Calculated properties

Q: What does LDA give for Se substituting for N (site 8 of 8) in GeSi5N8 (space group Pm) (1 in 16) (remark: doubtful: it includes the strain energy of another functional's geometry)?
A: The substitution energy is 7.39 eV.

Task: estimate the WC result for Si-site As (next to 6 Li, 1 Si and 3 Zn) in Li₂ZnSi₃ (space group Cm) (1 in every 12 substituted) (remark: doubtful: it includes the strain energy of another functional's geometry).
Answer: substitution energy -0.47 eV

Task: estimate the LDA result for Al-site Sn in NaAlSi (space group P4/nmm) (1 in every 8 substituted) (remark: doubtful: it includes the strain energy of another functional's geometry).
Answer: substitution energy 0.94 eV

Q: What does PBEsol give for Cd-site Ga in wurtzite cadmium sulfide (space group P6₃mc) (1 in every 18 substituted)?
A: The substitution energy is 0.67 eV.

Task: estimate the LDA result for Al-site Si (site 2 of 4) in InAl₂N₃ (space group P3m1) (1 in every 12 substituted) (remark: doubtful: it includes the strain energy of another functional's geometry).
Answer: substitution energy 1.53 eV

Task: estimate the PET-OMAD-S (machine-learned potential) result for Ge-site Bi in GeSb₂Te₄ (GST124) (space group R-3m) (1 in every 4 substituted).
Answer: substitution energy -0.28 eV

Task: estimate the r2SCAN result for Ga-site Ge in InGaAl₂N₄ (space group P-42m) ((001)-oriented, in-plane biaxial strain of +1%, 1 of 4 sites doped) (remark: doubtful).
Answer: substitution energy 2.34 eV

Q: What does LDA give for C-site Ge (next to 6 Ta) in TiTa₃Al₂C₂ (space group P3m1) (1 in every 8 substituted) (remark: doubtful: it includes the strain energy of another functional's geometry)?
A: The substitution energy is 5.31 eV.

Q: What does SevenNet-l3i5+D3(BJ) (machine-learned potential) give for Se-site Sb (site 7 of 7) in BaGa₄Se₇ (BGSe) (space group Pc) (1 in every 14 substituted)?
A: The substitution energy is 1.52 eV.

Task: estimate the r2SCAN result for Si-site Sb in LaAu₂Si₂ (space group I4/mmm) ((001)-oriented, in-plane biaxial strain of -1%, 1 of 10 sites doped) (remark: doubtful: it includes the strain energy of another functional's geometry).
Answer: substitution energy 0.53 eV

Task: estimate the PBE result for Ga-site Ge (next to 4 As) in InGaPAs (space group P3m1) (1 in every 9 substituted) (remark: doubtful: it includes the strain energy of another functional's geometry).
Answer: substitution energy 1.18 eV

Q: What does LDA give for Te-site As (6-fold site) in Sn₂GeSeTe₂ (space group P3m1) (1 in every 8 substituted)?
A: The substitution energy is 0.46 eV.

Task: estimate the MACE-MPA-0 (machine-learned potential) result for S-site As in In₃GaSe₃S (space group P3m1) (biaxially strained by -3% in the ordered crystal's own (0001) plane, 1 out of 4) (remark: doubtful: it includes the strain energy of another functional's geometry).
Answer: substitution energy 1.69 eV

Q: What does PET-OMat-S (machine-learned potential) give for Cu-site Au in tetragonal CuZr₂ (1 in every 9 substituted)?
A: The substitution energy is -0.81 eV.

Q: What does optB88-vdW give for Al-site Sn (6-fold site) in Sc₃YAl₂N₆ (space group C2) (1 in every 6 substituted) (remark: doubtful: it includes the strain energy of another functional's geometry)?
A: The substitution energy is 3.52 eV.

Task: estimate the r2SCAN result for Li substituting for Mg in MgCd2ZnO4 (space group P3m1) (1 in 4) (remark: doubtful: it includes the strain energy of another functional's geometry).
Answer: substitution energy 3.59 eV

Task: estimate the LDA result for S-site Br (site 1 of 4) in Mo₃S₄SeTe (space group Cm) (1 in every 20 substituted) (remark: doubtful: it includes the strain energy of another functional's geometry).
Answer: substitution energy 1.42 eV

Q: What does PBEsol give for Sb-site Si in NaCl-type yttrium antimonide (1 in every 16 substituted)?
A: The substitution energy is 1.32 eV.

Task: estimate the r2SCAN result for C-site B in CaCN₂ (calcium cyanamide) (space group R-3m) (1 in every 8 substituted).
Answer: substitution energy 1.12 eV

Task: estimate the PBEsol result for Pb substituting for Sb (site 2 of 2) in a sheet of GeSb2SeTe3 (under +1% of biaxial strain in its plane, 1 in 8).
Answer: substitution energy -0.08 eV

Task: estimate the PBE result for Ni-site Ir in cubic Laves phase HfNi₂ (1 in every 16 substituted).
Answer: substitution energy -0.80 eV

Q: What does MACE-MPA-0 (machine-learned potential) give for Rb-site Cs in RbCdScN₂ (space group Pmm2) (1 in every 6 substituted)?
A: The substitution energy is 0.01 eV.

Task: estimate the PBEsol result for S-site As in Zr₂N₂S (space group P6₃/mmc) (1 in every 6 substituted).
Answer: substitution energy 2.80 eV

Q: What does PBEsol give for Si substituting for In (site 2 of 3) in In5AlAs4P2 (space group Pmm2) (1 in 10) (remark: doubtful)?
A: The substitution energy is 0.87 eV.

Task: estimate the MACE-MPA-0 (machine-learned potential) result for N-site O in Zr₂CN (space group R-3m) (1 in every 7 substituted).
Answer: substitution energy -1.92 eV

Q: What does r2SCAN give for C-site P in Na₅C₃N₆ (space group Im-3m) (1 in every 6 substituted) (remark: doubtful: it includes the strain energy of another functional's geometry)?
A: The substitution energy is 0.90 eV.

Task: estimate the r2SCAN+D3(BJ)-ATM result for I-site Te in matlockite-type BaFI (1 in every 8 substituted).
Answer: substitution energy 2.65 eV

Task: estimate the PET-MAD-S 1.6 (machine-learned potential) result for Te-site As in α-germanium telluride (space group R3m) ((0001)-oriented, in-plane biaxial strain of +1%, 1 of 16 sites doped).
Answer: substitution energy 0.50 eV

Task: estimate the PET-MAD-S 1.6 (machine-learned potential) result for Pb-site Ga (next to 2 Se and 4 Te) in Pb₂Sn₄Se₃Te₃ (space group P2/m) (1 in every 4 substituted).
Answer: substitution energy 0.66 eV

Q: What does MACE-MPA-0 (machine-learned potential) give for N-site Si (site 6 of 6) in InAl₅N₆ (space group P3m1) (1 in every 24 substituted)?
A: The substitution energy is 4.56 eV.

Task: estimate the PBEsol result for Te-site Bi (3-fold site) in a sheet of Sb₂SeTe₂ (1 in every 14 substituted).
Answer: substitution energy 0.76 eV

Q: What does PBE give for N-site O (next to 6 Mo) in NbMoCN (space group P3m1) (1 in every 8 substituted)?
A: The substitution energy is -1.15 eV.